First-principles data

hydroxylated anatase TiO₂(001) with 4.7 μ1-OH per nm², etch step HBr(g) → Br (on 1 Ti) + H (on 1 O) (HBr splitting its H-Br bond, starting over Ti and O), 1.28 nm² cell by transition-state theory on RPBE//r²SCAN+rVV10 (remark: not checked against measurements) => log10 of the rate per vacant site in s⁻¹ for barrier crossing from the gas phase, 1 Torr and 25 °C -3.6, log10 of the rate per vacant site in s⁻¹ for barrier crossing from the gas phase, 1 Torr and 250 °C -0.9, log10 of the rate per vacant site in s⁻¹ for barrier crossing from the gas phase, 1 Torr and 600 °C 0.7
Si(001)-(2×1) with all other surface sites capped by H, reaction SiH2Cl2(g) → SiH2Cl* + Cl* (dissociative adsorption) at the two atoms of one dimer (bare Si and bare Si), 2.36 nm² cell by transition-state theory on HSE06-D3(BJ)//r²SCAN+rVV10 with a ωB97M-V cluster correction (remark: r2SCAN+rVV10 missed its lab check on barriers) => log₁₀ of the rate of crossing the barrier from the gas, per free site, in s⁻¹, at p = 1 Torr and T = 400 °C 3.8, log₁₀ of the rate of crossing the barrier from the gas, per free site, in s⁻¹, at p = 1 Torr and T = 600 °C 3.3, log₁₀ of the rate of crossing the barrier from the gas, per free site, in s⁻¹, at p = 1 Torr and T = 800 °C 3.0, log₁₀ of the rate of crossing the barrier from the gas, per free site, in s⁻¹, at p = 1 Torr and T = 1000 °C 2.8, log10 of the rate constant in s⁻¹ from the adsorbed state at 400 °C 11.1, log10 of the rate constant in s⁻¹ from the adsorbed state at 600 °C 11.3
hydroxylated α-cristobalite SiO₂(101) with 4.9 single silanols per nm², reaction OH* + EtSH → SEt* + H2O (surface group's replacement), 1.63 nm² cell by transition-state theory on r²SCAN+rVV10 (remark: not checked against measurements) => log₁₀ of the rate of crossing the barrier from the gas, per free site, in s⁻¹, at p = 1 Torr and T = 100 °C -12.9, log₁₀ of the rate of crossing the barrier from the gas, per free site, in s⁻¹, at p = 1 Torr and T = 200 °C -10.1, log₁₀ of the rate of crossing the barrier from the gas, per free site, in s⁻¹, at p = 1 Torr and T = 300 °C -8.2, log₁₀ of the rate of crossing the barrier from the gas, per free site, in s⁻¹, at p = 1 Torr and T = 400 °C -6.9, log10 of the rate constant in s⁻¹ from the adsorbed state at 100 °C -8.8, log10 of the rate constant in s⁻¹ from the adsorbed state at 200 °C -4.4
Si(001)-(2×1) with all other surface sites capped by H, reaction Si3H8(g) → Si2H5* + SiH3* (dissociative adsorption; Si2H5 goes to the Si atom and SiH3 to the Ge atom) at neighbouring atoms of two dimers in one row (bare Si and bare Ge), 2.36 nm² cell by transition-state theory on r²SCAN+rVV10 (remark: this method missed its lab check on barriers; a lower path may exist) => log₁₀ of the rate of crossing the barrier from the gas, per free site, in s⁻¹, at p = 1 Torr and T = 400 °C 2.2, log₁₀ of the rate of crossing the barrier from the gas, per free site, in s⁻¹, at p = 1 Torr and T = 600 °C 1.8, log₁₀ of the rate of crossing the barrier from the gas, per free site, in s⁻¹, at p = 1 Torr and T = 800 °C 1.6, log₁₀ of the rate of crossing the barrier from the gas, per free site, in s⁻¹, at p = 1 Torr and T = 1000 °C 1.5, log10 of the rate constant in s⁻¹ from the adsorbed state at 400 °C 9.7, log10 of the rate constant in s⁻¹ from the adsorbed state at 600 °C 10.2
clean GaAs(001)(2×4)-β2, reaction H2O(g) → OH* + H* (dissociative adsorption) at the two atoms of one dimer (bare As and bare As), the dimer is a top one, 2.55 nm² cell by transition-state theory on rev-vdW-DF2//r²SCAN+rVV10 (remark: r2SCAN+rVV10 missed its lab check on barriers) => log₁₀ of the rate of crossing the barrier from the gas, per free site, in s⁻¹, at p = 1 Torr and T = 400 °C -10.9, log₁₀ of the rate of crossing the barrier from the gas, per free site, in s⁻¹, at p = 1 Torr and T = 550 °C -8.3, log₁₀ of the rate of crossing the barrier from the gas, per free site, in s⁻¹, at p = 1 Torr and T = 700 °C -6.4, log10 of the rate constant in s⁻¹ from the adsorbed state at 400 °C -5.0, log10 of the rate constant in s⁻¹ from the adsorbed state at 550 °C -1.7, log10 of the rate constant in s⁻¹ from the adsorbed state at 700 °C 0.7
2×1-reconstructed clean Ge(001), reaction C2H2(g) → C2H2* (addition to dangling bonds; one C atom bonds to each site) at the two atoms of one dimer (bare Ge and bare Ge), 2.56 nm² cell by transition-state theory on RPBE//r²SCAN+rVV10 (remark: r2SCAN+rVV10 missed its lab check on barriers) => log₁₀ of the rate of crossing the barrier from the gas, per free site, in s⁻¹, at p = 1 Torr and T = 300 °C 0.6, log₁₀ of the rate of crossing the barrier from the gas, per free site, in s⁻¹, at p = 1 Torr and T = 400 °C 0.9, log₁₀ of the rate of crossing the barrier from the gas, per free site, in s⁻¹, at p = 1 Torr and T = 500 °C 1.2
Si(001)-(2×1) with all other surface sites capped by H, reaction SiHCl3(g) → SiHCl2* + Cl* (dissociative adsorption; SiHCl2 goes to the Sn atom and Cl to the Si atom) at the two atoms of one dimer (bare Si and bare Sn), 2.36 nm² cell by transition-state theory on r²SCAN+rVV10 (remark: this method missed its lab check on barriers) => log₁₀ of the rate of crossing the barrier from the gas, per free site, in s⁻¹, at p = 1 Torr and T = 400 °C 0.2, log₁₀ of the rate of crossing the barrier from the gas, per free site, in s⁻¹, at p = 1 Torr and T = 600 °C 0.5, log₁₀ of the rate of crossing the barrier from the gas, per free site, in s⁻¹, at p = 1 Torr and T = 800 °C 0.7, log₁₀ of the rate of crossing the barrier from the gas, per free site, in s⁻¹, at p = 1 Torr and T = 1000 °C 0.8, log10 of the rate constant in s⁻¹ from the adsorbed state at 400 °C 8.5, log10 of the rate constant in s⁻¹ from the adsorbed state at 600 °C 9.3
β-Si₃N₄(0001) (NH₂: 6.0 nm⁻², NH: 6.0 nm⁻²), etch step (*N)2(*NH)Si(CH3) + HF(g) → (*N)2SiF(CH3)···*NH2 (HF adding across the Si-N back bond (to *NH)), 1.50 nm² cell by transition-state theory on HSE06-D3(BJ)//r²SCAN+rVV10 with a ωB97M-V cluster correction (remark: r2SCAN+rVV10 missed its lab check on barriers; a higher saddle may lie on the way) => base-10 logarithm of the reaction rate in s⁻¹ per unoccupied site, starting from the gaseous reactant at 1 Torr and 250 °C -5.7, base-10 logarithm of the reaction rate in s⁻¹ per unoccupied site, starting from the gaseous reactant at 1 Torr and 600 °C -2.5, log10 of the rate constant in s⁻¹ for reaction from the adsorbed state at 25 °C -13.8, log10 of the rate constant in s⁻¹ for reaction from the adsorbed state at 250 °C -2.5, log10 of the rate constant in s⁻¹ for reaction from the adsorbed state at 600 °C 3.5